Computed values

Compound & Symmetry & Case & Theory & Remark & ⁶⁹Ga isotropic hyperfine coupling [MHz] & Anisotropic part (A∥ − a_iso)/2 of the ⁶⁹Ga hyperfine interaction [MHz] \\
\hline
wurtzite GaN & P6₃mc & gallium monovacancy complexed with iron substituting for gallium, charge -3, spin 5/2, about C1 symmetry, nucleus: Ga with 4 N at 1.86 to 1.98 Å, 3.13 Å from the atom with the most spin & DD-PBE0 on HSE06 geometries & the isotropic part lacks core polarization & 19.4 & 1.70 \\
monoclinic Ga₂O₃ & - & gallium monovacancy complexed with fluorine substituting for oxygen, charge 0, spin 1, on the Ga site with 4 O at a mean 1.84 Å and the O site with 3 Ga at a mean 1.91 Å, about C1 symmetry, nucleus: Ga with 4 O at 1.83 to 1.86 Å, 6.23 Å from the atom with the most spin & DD-PBE0 on HSE06 geometries & the isotropic part lacks core polarization & -26.5 & 0.59 \\
monoclinic InGaZnO₄ & P2/m & zinc monovacancy complexed with gallium on the zinc site, Ga and Zn ordered in rows, charge 0, spin 1/2, about Cs symmetry, nucleus: Ga with 5 O at 1.88 to 2.05 Å, part of the defect, 4.85 Å from the atom with the most spin & r2SCAN on HSE06 geometries & this charge is never the stable one; the isotropic part lacks core polarization; in a test radical the isotropic part was over 25% off the all-electron value & -4.06 & 0.20 \\
zinc-blende GaAs & F-43m & vacancy of As next to interstitial H, charge -1, spin 1/2, about C1 symmetry, nucleus: Ga with 4 As at 2.45 to 2.46 Å, 4.14 Å from the atom with the most spin & PBEsol on HSE06 geometries & this charge is never the stable one; the isotropic part lacks core polarization & 108 & 6.08 \\